crystal  symmetry  case  method  remark  ⁸⁹Y principal hyperfine coupling constant (smallest in magnitude) [MHz]  intermediate-magnitude principal value of the ⁸⁹Y hyperfine tensor [MHz]  ⁸⁹Y principal hyperfine coupling constant (largest in magnitude) [MHz]
cubic Y2O3  Ia-3  vacancy of Y, charge +2, spin 3/2, on the Y site with 6 O at a mean 2.28 Å, about C2 symmetry, nucleus: Y with 6 O at 2.23 to 2.32 Å, 2.28 Å from the atom with the most spin, mean of 2 alike  HSE  the state is in doubt; the ground state is unsure; the isotropic part lacks core polarization  1.03  1.95  2.04
Si-I  -  substitutional Y impurity (Y_Si), charge 0, spin 1/2, about C1 symmetry, nucleus: Y with 6 Si at 2.70 to 3.31 Å, part of the defect, 2.8 Å from the atom with the most spin  HSE  sensitive to the k-mesh; the isotropic part lacks core polarization  5.25  6.49  -13.3
beta-Si3N4  -  Y atom occupying a Si lattice site (Y_Si), charge +1, spin 1, about Cs symmetry, nucleus: Y with 7 N at 2.20 to 2.91 Å, part of the defect, 4.05 Å from the atom with the most spin  HSE  the isotropic part lacks core polarization  0.09  0.31  0.34